MVS predicts that Zn5Se2Te3 (I-4m2) has a hole effective mass mh* harmonically averaged over directions of 0.345 m₀.
TASK gives MgCdC2N4 (R-3m) (1 + 1 superlattice) a hole effective mass mh* harmonically averaged over directions of 1.231 m₀.
MVS gives RbNaO (F4̄3m, No. 216) (remark: doubtful) a hole effective mass mh* harmonically averaged over directions of 3.508 m₀.
r2SCAN predicts that Y₃Sc₂AlN₆ (Cmmm, No. 65) has a hole effective mass mh* harmonically averaged over directions of 0.413 m₀.
PBEsol predicts that Fr₂Ga₂P₂O (C2/m, No. 12) has a hole effective mass mh* harmonically averaged over directions of 1.805 m₀, a Hill shear modulus of 22.03 GPa, a VRH-averaged elastic modulus E of 53.86 GPa, a Poisson's ratio (Hill) of 0.222 and a polycrystalline longitudinal sound velocity of 3.137 km/s.
MS1 gives CuZnHgBSe₄ (I4̄, No. 82) a hole effective mass mh* harmonically averaged over directions of 0.368 m₀.
PBEsol gives NaTlS (P3m1, No. 156) a hole effective mass mh* harmonically averaged over directions of 0.770 m₀, a Hill shear modulus of 7.96 GPa, a VRH-averaged elastic modulus E of 20.72 GPa, an elastic modulus C11 of 33.18 GPa and an elastic modulus C12 of 11.50 GPa.
r²SCAN+rVV10 predicts that Hf₃Pt₂SSe₉ (P3m1, No. 156) has a hole effective mass mh* harmonically averaged over directions of 0.810 m₀.
r²SCAN+D3(BJ) gives KNa2PO3S (Cm) (remark: doubtful) a hole effective mass mh* harmonically averaged over directions of 3.764 m₀.
LDA predicts that ordered Sc₀.₂₅In₀.₅Al₀.₂₅N (I4̄, No. 82) has a hole effective mass mh* harmonically averaged over directions of 3.452 m₀.
AM05 predicts that CsTlInNbTe₄ (I222, No. 23) (remark: doubtful) has a hole effective mass mh* harmonically averaged over directions of 0.506 m₀.
OFR2 gives ordered Mg₀.₅Hg₀.₅C₂N₂S₂ (I4̄, No. 82) (remark: doubtful: it relaxed to a cell whose proportions differ from the given one's by over 8%) a hole effective mass mh* harmonically averaged over directions of 3.216 m₀.
SCAN predicts that In₅AlP₃As₃ (P3m1, No. 156) has a hole effective mass mh* harmonically averaged over directions of 0.128 m₀.
TM gives AuAsCO (P2₁/m, No. 11) a hole effective mass mh* harmonically averaged over directions of 0.409 m₀.
r²SCAN+D3(BJ) gives Ca₂SiSe₄ (Ama2, No. 40) a hole effective mass mh* harmonically averaged over directions of 1.037 m₀.
AK13 predicts that ordered GaP₀.₂As₀.₆Sb₀.₂ (Imm2, No. 44) has a hole effective mass mh* harmonically averaged over directions of 0.182 m₀.
r2SCAN predicts that ordered PbHg₀.₅Zn₀.₅S₂ (P3m1, No. 156) has a hole effective mass mh* harmonically averaged over directions of 0.388 m₀.
PBEsol gives ordered Ga₀.₅Al₀.₅As₀.₇₅Sb₀.₂₅ (Cmm2, No. 35) a hole effective mass mh* harmonically averaged over directions of 0.122 m₀, a Hill shear modulus of 37.48 GPa, a VRH-averaged elastic modulus E of 94.39 GPa, a Poisson's ratio (Hill) of 0.259 and a Vickers hardness (empirical model) of 5.659 GPa.
rSCAN gives rock-salt NaBr (Fm-3m) (-2% uniaxial strain along [110]) a hole effective mass mh* harmonically averaged over directions of 1.045 m₀.
PBEsol predicts that ZnIn2SiO6 (R3) has a hole effective mass mh* harmonically averaged over directions of 2.089 m₀, a Hill shear modulus of 62.27 GPa, a VRH-averaged elastic modulus E of 162.4 GPa, an elastic modulus C11 of 304.9 GPa and an elastic modulus C12 of 143.7 GPa.
AM05 gives In₃P₂As (P4̄m2, No. 115) (remark: doubtful: the gap is so narrow that the bands may be inverted) a hole effective mass mh* harmonically averaged over directions of 0.054 m₀.
vdW-DF2 gives K₂SCl₄ (I4/mmm, No. 139) (remark: doubtful) a hole effective mass mh* harmonically averaged over directions of 5.811 m₀.
PBEsol predicts that ordered Rb₀.₅Na₀.₅MgP (P4mm, No. 99) has a hole effective mass mh* harmonically averaged over directions of 0.701 m₀, a Hill shear modulus of 15.95 GPa, a VRH-averaged elastic modulus E of 39.60 GPa, an elastic modulus C11 of 77.55 GPa and an elastic modulus C12 of 6.99 GPa.
r²SCAN+D3(BJ)-ATM predicts that KLaS₂ (P6₃/mmc, No. 194) has a hole effective mass mh* harmonically averaged over directions of 1.533 m₀.